Simulation summary

| crystal | space group | case | method | remark | conduction band minimum below the vacuum level [eV] | experiment |
|---|---|---|---|---|---|---|
| β-trigermanium tetranitride (0001) | No. 176 | 6.2 Å thick film | GGA-PBEsol | - | 5.04 | - |
| diamond (carbon) | - | (111) surface plane, 12.3-Å-thick slab passivated with hydrogen | HSE06 hybrid DFT | - | 0.85 | - |
| alpha-gallia (0001) | No. 167 | 6.7 Å thick film | HSE06@PBE | - | 3.64 | Ga2O3 (C2/m): electron affinity = 4 eV |
| ordered Ga0.75Al0.25As (11-20) | No. 156 | 8.0 Å thick film | HSE06+D3(BJ) | - | 3.60 | - |
| CdCl2-type nickel diiodide | - | 2D slab, 1-layer | DFT-LDA | not the ground state | 5.10 | - |
| CaMgH4 (100) | No. 11 | 17.3 Å thick film | HSE06+D3(BJ) | - | 2.89 | - |
| tetradymite-type Bi2SeTe2 | No. 166 | 2D slab, 1-layer | PBE+D3(BJ) | - | 4.47 | - |
| ordered Sn0.5Ge0.5SSe | No. 6 | 2D slab, thickness of 2 layers | PBE+D3(BJ) | doubtful | 5.91 | - |
| Ruddlesden-Popper Ba2ZrO4 (001) | No. 139 | 20.2 Å thick film | HSE06@PBE | - | 0.82 | - |
| Sc2AlN3 | - | slab model of the (001) surface, slab thickness of about 13 Å | GGA-PBE | - | 2.91 | - |
| Rb2S3 | Cmc21 | (100) surface, 7.4 Å film | GGA-PBE | - | 2.73 | - |
| ZrSiN2F2 | - | slab model of the (010) surface, thickness ≈ 7 Å, indices referred to the ordered cell, Br substituted for the outermost F | r2SCAN meta-GGA | - | 2.86 | - |
| ordered Si0.5Ge0.5 (010) | No. 8 | 6.0-Å-thick slab passivated with hydrogen | DFT-LDA | - | 3.13 | - |
| SnPtS2TeSe | - | sheet | DFT-LDA | - | 4.85 | - |
| Ge2NBr | No. 31 | 2D slab, 1-layer | PBE0@PBE | - | 3.90 | - |
| wurtzite boron monophosphide (10-10) | No. 186 | 13.8 Å thick film | DFT-LDA | - | 4.71 | - |